Simulation summary

At the r2SCAN level, yavapaiite-type BaO$_{8}$P$_{2}$Zr shows a magnetic moment of 0.0 μB per atom.
At the r²SCAN+rVV10 level, AsBrZn$_{2}$ (No. 122) shows a formation enthalpy of -0.5 eV atom⁻¹.
At the HSE06 level, Ca$_{7}$F$_{48}$Ge$_{8}$Sn (No. 146) shows a calculated electronic band gap E$_{g}$ with SOC included of 6.19 eV.
At the r²SCAN, against HSE06's band edges level, interstitial H in Zn2GeO4 (R-3) shows an E$_{f}$(H_i⁺) at the VBM referenced to H$_{2}$(g) of -2.21 eV.
At the r²SCAN+rVV10 level, the (0001) face of magnesium manganese nitride (Mg$_{2}$MnN$_{2}$) (No. 164) shows an E$_{vac}$ − E$_{F}$ of 2.4 eV.
According to r2SCAN, intermetallic Ru$_{3}$Zn$_{2}$Al$_{2}$ (No. 139) has a magnetic moment of 0.0 μB per atom.
According to r2SCAN, Co$_{2}$La$_{4}$LiNaO$_{12}$ (No. 2) has a density of 6.31 g/cm^3, a decomposition energy (negative if stable) of 24 meV/atom and a cohesive energy E$_{c}$ of 5.63 eV atom⁻¹.
According to r2SCAN, intermetallic HfPd$_{3}$ (No. 194) has a mean E$_{vac}$ for a set of vacancies of 1.84 eV.
According to r2SCAN, intermetallic Ta$_{3}$Ru$_{8}$Al$_{7}$ (No. 65) has a formation enthalpy of -0.8 eV atom⁻¹.
Measurements on Ag (Fm-3m) find a cohesive energy of 284.9 kJ/mol (enthalpy of atomisation). Measurements on Ag (phase not stated) find a density of 10.5 g/cm³ (293 K, cubic). At the r²SCAN+rVV10 level, Ag (No. 10) (no spin) shows a density of 9.76 g/cm^3, a cohesive energy E$_{c}$ of 3.09 eV atom⁻¹ and an electronic density of states at the Fermi level N(E$_{F}$) of 0.26 per eV per atom.
According to HSE06, As$_{5}$B$_{4}$Ga (No. 119) has a calculated minimum vertical gap between the valence and conduction bands of 1.08 eV.
According to HSE06, cesium scandium bromide (Cs$_{3}$Sc$_{2}$Br$_{9}$) (No. 194) has a volume per atom of 38 Å³ per atom.
At the r²SCAN+rVV10 level, AgCuGeS$_{3}$ (No. 9) shows a magnetic moment of 0.0 μB per atom.
At the r2SCAN level, Ag2Ta3S6 (P63/mmc) shows a bulk elastic modulus of 90 GPa.
According to r2SCAN, the (111) face of indium hafnium sulfide (InHf$_{4}$S$_{8}$) (No. 216) has a surface energy γ of 0.6 J m⁻².
At the r2SCAN level, Rb2Mg7Mo12O32 (R-3m) shows a largest atom-resolved magnetic moment of 0.03 μB, a saturation magnetization of 0.01 T and a magnitude of the spin polarisation of the Fermi-level density of states of 14 %.
According to r2SCAN, the (0001) face of zirconium gold carbide (Zr$_{4}$Au$_{2}$C$_{3}$) (No. 164) has an E$_{vac}$ − E$_{F}$ of 3.5 eV.
According to r2SCAN, titanium vanadium carbide (Ti$_{3}$VC$_{4}$) (No. 221) has a shear modulus of 205 GPa and a modulus of elasticity of 494 GPa.
According to r2SCAN, interstitial He in SrCaZr10Bi2N5 (Cmcm) has an interstitial helium binding energy of -0.88 eV, a ΔV$_{rel}$(He_i) of 8.8 Å3 and a change in total magnetic moment of the cell on adding one He atom of 0.00 μB.
At the r2SCAN level, B$_{6}$In$_{2}$N$_{2}$SnTi$_{7}$ (No. 156) shows a magnetic moment of 0.0 μB per atom.
At the r2SCAN level, intermetallic Pd$_{2}$PtCu$_{4}$ (No. 2) shows a magnetic moment of 0.0 μB per atom.
At the r2SCAN level, intermetallic Ru$_{2}$PdPt (No. 10) shows a shear modulus of 119 GPa and a modulus of elasticity of 311 GPa.
At the r2SCAN level, intermetallic Co$_{3}$NiIr$_{2}$ (No. 12) shows a bulk elastic modulus of 260 GPa.
At the r²SCAN+rVV10 level, the (111) face of BrCd$_{2}$Cl$_{5}$Rb$_{2}$ (No. 26) shows a surface energy γ of 0.4 J m⁻².